First-principles data

PBEsol on HSE06 geometries gives Bi replacing Si (Bi_Si) in beta-Si3N4 (charge 0, spin 1/2, about Cs symmetry) (remark: this charge is never the stable one) a sum of Bi atomic spin populations of 0.21 electrons, a sum of N atomic spin populations of 0.73 electrons and a sum of Si atomic spin populations of 0.06 electrons.